Simulation summary

the gas-phase dissociation N2H → NH + N, parent molecule: diazenyl radical
functional: CCSD(T)//ωB97X-D3(BJ)
remark: not checked against measurements; the neutral has a lower form
bond dissociation energy D_0: 5.84 eV

gas-phase dissociation Ru(CO)4(NMe3) → Ru(CO)4 + NMe3
functional: PBE0-D3(BJ)//ωB97X-D3(BJ)
remark: not checked against measurements
bond dissociation energy D_0: 1.02 eV

gas-phase dissociation PhPO3H2 → Ph + PO(OH)2, parent molecule: phenylphosphonic acid
functional: B2GP-PLYP-D3(BJ)//ωB97X-D3(BJ)
remark: not checked against measurements
bond dissociation energy D_0: 4.37 eV

vapor-phase elimination of atomic O from SbO2F to give SbOF
functional: B2GP-PLYP-D3(BJ)//ωB97X-D3(BJ)
remark: not checked against measurements
bond dissociation energy D_0: 2.03 eV

vapor-phase elimination of atomic Cl from SnCl2I2 to give SnClI2
functional: r2SCAN-D4//ωB97X-D3(BJ)
remark: not checked against measurements
bond dissociation energy D_0: 3.34 eV

gas-phase dissociation In(allyl)Me2 → InMe2 + allyl
functional: ωB97M-V//ωB97X-D3(BJ)
remark: not checked against measurements
bond dissociation energy D_0: 2.09 eV

bond breaking in a free CrS molecule to give neutral Cr and S atoms
functional: PBE0-D3(BJ)//ωB97X-D3(BJ)
remark: not checked against measurements
bond dissociation energy D_0: 3.08 eV

gas-phase fragmentation of Ir(OAc) into atomic iridium and OAc
functional: ωB97M-V//ωB97X-D3(BJ)
remark: not checked against measurements; a ground state's spin is unsure
bond dissociation energy D_0: 3.27 eV

the gas-phase dissociation HONO → N(OH) + O, parent molecule: nitrous acid
functional: PBE0-D3(BJ)//ωB97X-D3(BJ)
remark: not checked against measurements
bond dissociation energy D_0: 5.34 eV

gas-phase dissociation Fe(CO)3(CNMe) → Fe(CO)3 + CNMe, CNMe: methyl isocyanide
functional: ωB97M-V//ωB97X-D3(BJ)
remark: not checked against measurements; a ground state's spin is unsure
bond dissociation energy D_0: 1.53 eV

gas-phase dissociation RuCp(SiH3)(CO)2 → Ru(SiH3)(CO)2 + Cp
functional: B2GP-PLYP-D3(BJ)//ωB97X-D3(BJ)
remark: not checked against measurements
bond dissociation energy D_0: 5.05 eV

vapor-phase elimination of atomic F from MoF(NH2) to give Mo(NH2)
functional: PBE0-D3(BJ)//ωB97X-D3(BJ)
remark: not checked against measurements; a structure keeps a stray imaginary mode
bond dissociation energy D_0: 5.46 eV

Fe(CO)(NO)(g) dissociating to Fe(NO)(g) and CO(g)
functional: ωB97M-V//ωB97X-D3(BJ)
remark: not checked against measurements; spin-contaminated; a ground state's spin is unsure
bond dissociation energy D_0: 1.40 eV

vapor-phase elimination of atomic H from CHBrI2 to give CBrI2
functional: r2SCAN-D4//ωB97X-D3(BJ)
remark: not checked against measurements
bond dissociation energy D_0: 3.66 eV

gas-phase dissociation nPrCOOH → CH3CH2CH2CO2 + H, parent molecule: butyric acid
functional: CCSD(T)//ωB97X-D3(BJ)
remark: not checked against measurements
bond dissociation energy D_0: 4.68 eV

the gas-phase dissociation ZrCl4(py) → ZrCl3(py) + Cl, py: pyridine
functional: ωB97M-V//ωB97X-D3(BJ)
remark: not checked against measurements
bond dissociation energy D_0: 4.64 eV

the gas-phase dissociation AlEt → Al + C2H5
functional: ωB97M-V//ωB97X-D3(BJ)
remark: not checked against measurements
bond dissociation energy D_0: 2.82 eV

gas-phase dissociation SiH(NMe2) → SiH + NMe2
functional: ωB97M-V//ωB97X-D3(BJ)
remark: not checked against measurements
bond dissociation energy D_0: 4.10 eV

gas-phase dissociation CF3CH=CHCF3 → CF3CHCH + CF3, parent molecule: (E)-1,1,1,4,4,4-hexafluoro-2-butene
functional: CCSD(T)//ωB97X-D3(BJ)
remark: not checked against measurements
bond dissociation energy D_0: 4.67 eV

the gas-phase dissociation InCl2(NiPr2) → InCl(NiPr2) + Cl
functional: PBE0-D3(BJ)//ωB97X-D3(BJ)
remark: not checked against measurements
bond dissociation energy D_0: 3.69 eV

vapor-phase elimination of atomic Cl from Zr(GeH3)Cl3 to give Zr(GeH3)Cl2
functional: PBE0-D3(BJ)//ωB97X-D3(BJ)
remark: not checked against measurements
bond dissociation energy D_0: 5.07 eV

gas-phase dissociation SbH2(tBu) → SbH(tBu) + H
functional: ωB97M-V//ωB97X-D3(BJ)
remark: not checked against measurements
bond dissociation energy D_0: 2.80 eV

NbF4(NCO)(g) dissociating to NbF4(g) and NCO(g)
functional: B2GP-PLYP-D3(BJ)//ωB97X-D3(BJ)
remark: not checked against measurements
bond dissociation energy D_0: 4.01 eV

the gas-phase dissociation EtCpH → C7H9 (SMILES C[CH]C1=CC=CC1) + H, parent molecule: 1-ethylcyclopentadiene
functional: r2SCAN-D4//ωB97X-D3(BJ)
remark: not checked against measurements
bond dissociation energy D_0: 3.02 eV

gas-phase dissociation BF3(SMe2) → BF3 + Me2S
functional: ωB97M-V//ωB97X-D3(BJ)
remark: not checked against measurements
bond dissociation energy D_0: 0.42 eV

Fe(CO)2(NO)2(g) dissociating to Fe(CO)(NO)2(g) and CO(g)
functional: PBE0-D3(BJ)//ωB97X-D3(BJ)
remark: not checked against measurements
bond dissociation energy D_0: 1.12 eV

gas-phase dissociation Mn(EtCp) → Mn + EtCp
functional: ωB97M-V//ωB97X-D3(BJ)
remark: not checked against measurements; unsure, as CCSD(T) disagrees
bond dissociation energy D_0: 2.09 eV

gas-phase dissociation Ti(OMe)4(OH2) → Ti(OMe)3(OH2) + OCH3
functional: r2SCAN-D4//ωB97X-D3(BJ)
remark: not checked against measurements
bond dissociation energy D_0: 4.06 eV

gas-phase dissociation AlH3(py) → AlH2(py) + H, py: pyridine
functional: B2GP-PLYP-D3(BJ)//ωB97X-D3(BJ)
remark: not checked against measurements
bond dissociation energy D_0: 3.43 eV

the gas-phase dissociation RhCp(CO)(OH2) → Rh(CO)(OH2) + Cp
functional: PBE0-D3(BJ)//ωB97X-D3(BJ)
remark: not checked against measurements
bond dissociation energy D_0: 2.79 eV

the gas-phase dissociation HfCl(NMe2)3 → HfCl(NMe2)2 + NMe2
functional: r2SCAN-D4//ωB97X-D3(BJ)
remark: not checked against measurements
bond dissociation energy D_0: 3.96 eV

the gas-phase dissociation InHCl2 → InHCl + Cl
functional: B2GP-PLYP-D3(BJ)//ωB97X-D3(BJ)
remark: not checked against measurements
bond dissociation energy D_0: 3.86 eV